DFT results

cubic AlMo (space group #227) was studied in DFT-PBEsol (remark: doubtful), where its mean Fermi velocity ⟨v_F⟩ equals 5.163 10⁵ m/s.

Within optPBE-vdW, CuAg (space group P-3m1) (remark: doubtful) is found to have a mean Fermi velocity ⟨v_F⟩ of 11.72 10⁵ m/s.

rhombohedral GaNi₂La (space group #166) (lattice parameters set to LaNi₂Si values) was studied in rev-vdW-DF2, where its mean Fermi velocity ⟨v_F⟩ equals 4.167 10⁵ m/s.

Sc3Zr (space group Pm-3m) was studied in DFT-PBEsol (remark: doubtful), where its mean Fermi velocity ⟨v_F⟩ equals 2.008 10⁵ m/s.

Within LAK, tetragonal ZnMgAu₂ (space group #123) (lattice parameters set to Au₂AgZn values) (remark: doubtful) is found to have a mean Fermi velocity ⟨v_F⟩ of 11.85 10⁵ m/s.

ZrS (space group P4/nmm) (-0.8% biaxial strain in the (110) plane) was studied in optB88-vdW (remark: doubtful), where its mean Fermi velocity ⟨v_F⟩ equals 4.732 10⁵ m/s.

tetragonal InCuNi₂ (space group #123) was studied in DFT-HSE06 (remark: doubtful), where its mean Fermi velocity ⟨v_F⟩ equals 5.679 10⁵ m/s.

Within TPSS, cubic AlInPd₂ (space group #225) (remark: doubtful) is found to have a mean Fermi velocity ⟨v_F⟩ of 10.84 10⁵ m/s.

tetragonal AgSr₂ (space group #139) was studied in DFT-PBEsol, where its mean Fermi velocity ⟨v_F⟩ equals 4.035 10⁵ m/s, its ħω_p (directional average) equals 4.044 eV, its bare in-plane plasma frequency ω_p,ab equals 3.921 eV, its ħω_p,c equals 4.280 eV, its bulk resistivity × MFP, directional mean equals 16.29 10⁻¹⁶ Ω m² and its product of resistivity and electron mean free path in the ab plane equals 16.36 10⁻¹⁶ Ω m².

orthorhombic RhYC₂ (space group #38) (-2% [010] uniaxial strain) was studied in OFR2 (remark: doubtful), where its mean Fermi velocity ⟨v_F⟩ equals 3.396 10⁵ m/s.

Within DFT-HSE06, orthorhombic AlCuPtNi (space group #47) (remark: doubtful) is found to have a mean Fermi velocity ⟨v_F⟩ of 5.770 10⁵ m/s.

orthorhombic ZrTi (space group #51) was studied in DFT-PBEsol (remark: doubtful), where its mean Fermi velocity ⟨v_F⟩ equals 2.505 10⁵ m/s.